Simulation summary

Q: What does optB88-vdW on rev-vdW-DF2 geometries give for an ordered monolayer of the sulfonic acid C10H5F17O3S (R-SO3H → RSO3* + H*, R = 1H,1H,2H,2H-perfluorodecyl, H* on a surface anion) on pristine α-Al2O3(0001) (coverage 3.41 molecules nm⁻², 2 per surface cell) (remark: not checked against measurements)?
A: The reaction energy per molecule (from the uncoated surface and the gas, negative if favourable) is -4.08 eV.

Q: What does BEEF-vdW on rev-vdW-DF2 geometries give for an ordered monolayer of the alcohol C8H18O (R-OH → RO* + H*, R = octyl, H* on a surface anion) on unfunctionalized Cu2O(111) (coverage 3.23 molecules nm⁻², 1 per surface cell) (remark: not checked against measurements; a non-stoichiometric surface may be more stable; protons moved, so the layer isn't quite the equation's product; includes a rearrangement of the surface)?
A: The reaction energy per molecule (from the uncoated surface and the gas, negative if favourable) is -1.46 eV.

Q: What does r²SCAN+rVV10 on rev-vdW-DF2 geometries give for an ordered monolayer of the thiol C4H10S (R-SH → RS* + H*, R = butyl, H* on a surface anion) on bare wurtzite ZnO(10-10) (coverage 2.98 molecules nm⁻², 1 per surface cell) (remark: not checked against measurements)?
A: The reaction energy per molecule (from the uncoated surface and the gas, negative if favourable) is -2.36 eV.

Q: What does r²SCAN+rVV10 on rev-vdW-DF2 geometries give for an ordered monolayer of the amine C6H7N (R-NH2 → RNH2*, R = phenyl) on bare Mo(110) substrate (coverage 4.09 molecules nm⁻², 2 per surface cell) (remark: not checked against measurements)?
A: The reaction energy per molecule (from the uncoated surface and the gas, negative if favourable) is -1.33 eV and the work function of the uncoated surface is 4.77 eV.

Task: estimate the rev-vdW-DF2 result for an ordered monolayer of the thiol C4H10S (R-SH → RS* + H*, R = butyl, H* on a surface anion) on bare monoclinic HfO2(-111) (2.29 molecules per nm², 1 per cell) (remark: not checked against measurements).
Answer: reaction energy per molecule (from the uncoated surface and the gas, negative if favourable) -1.79 eV and reaction energy per area (from the uncoated surface and the gas, negative if favourable) -4.1 eV/nm²

Task: estimate the r²SCAN+rVV10 on rev-vdW-DF2 geometries result for an ordered monolayer of the alkyne C8H6 (R-C≡CH → RCC* + ½ H2, R = phenyl) on bare W(110) substrate (coverage 3.54 molecules nm⁻², 1 per surface cell) (remark: not checked against measurements).
Answer: reaction energy per molecule (from the uncoated surface and the gas, negative if favourable) -4.46 eV and work function of the uncoated surface 5.01 eV

Task: estimate the r²SCAN+rVV10 on rev-vdW-DF2 geometries result for an ordered monolayer of the thiol C11H24S (R-SH → RS* + ½ H2, R = undecyl) on bare Ag(111) substrate (coverage 5.56 molecules nm⁻², 2 per surface cell) (remark: not checked against measurements; without the metal adatoms that real thiolates bind).
Answer: reaction energy per molecule (from the uncoated surface and the gas, negative if favourable) -1.68 eV

Q: What does rev-vdW-DF2 give for an ordered monolayer of the thiol C12H23F3S (R-SH → RS* + ½ H2, R = 12,12,12-trifluorododecyl) on bare Co(0001) substrate (coverage 4.76 molecules nm⁻², 1 per surface cell) (remark: not checked against measurements)?
A: The reaction energy per molecule (from the uncoated surface and the gas, negative if favourable) is -2.67 eV, the reaction energy per area (from the uncoated surface and the gas, negative if favourable) is -12.7 eV/nm² and the work function of the uncoated surface is 5.22 eV.

Q: What does rev-vdW-DF2 give for an ordered monolayer of the alcohol C4H10O (R-OH → RO* + ½ H2, R = butyl) on bare Ru(0001) substrate (coverage 4.54 molecules nm⁻², 2 per surface cell) (remark: not checked against measurements)?
A: The reaction energy per molecule (from the uncoated surface and the gas, negative if favourable) is -1.02 eV, the reaction energy per area (from the uncoated surface and the gas, negative if favourable) is -4.6 eV/nm² and the work function of the uncoated surface is 5.33 eV.

Task: estimate the rev-vdW-DF2 result for an ordered monolayer of the carboxylic acid C9H18O2 (R-COOH → RCOO* + ½ H2, R = octyl) on bare Cu(100) substrate (coverage 5.26 molecules nm⁻², 2 per surface cell) (remark: not checked against measurements).
Answer: reaction energy per molecule (from the uncoated surface and the gas, negative if favourable) -1.52 eV, reaction energy per area (from the uncoated surface and the gas, negative if favourable) -8.0 eV/nm² and work function of the uncoated surface 4.82 eV

Q: What does rev-vdW-DF2 give for an ordered monolayer of the phosphonic acid C8H19O3P (R-PO(OH)2 → RPO3H* + H*, R = octyl, H* on a surface anion) on TiO2(101) (anatase, clean surface) (coverage 2.58 molecules nm⁻², 1 per surface cell) (remark: not checked against measurements)?
A: The reaction energy per molecule (from the uncoated surface and the gas, negative if favourable) is -2.78 eV and the reaction energy per area (from the uncoated surface and the gas, negative if favourable) is -7.2 eV/nm².

Q: What does rev-vdW-DF2 give for an ordered monolayer of the alkyne C20H38 (R-C≡CH → RCC* + ½ H2, R = octadecyl) on bare Au(111) substrate (coverage 5.49 molecules nm⁻², 2 per surface cell) (remark: not checked against measurements; without the herringbone reconstruction)?
A: The reaction energy per molecule (from the uncoated surface and the gas, negative if favourable) is -1.27 eV, the reaction energy per area (from the uncoated surface and the gas, negative if favourable) is -7.0 eV/nm² and the work function of the uncoated surface is 5.47 eV.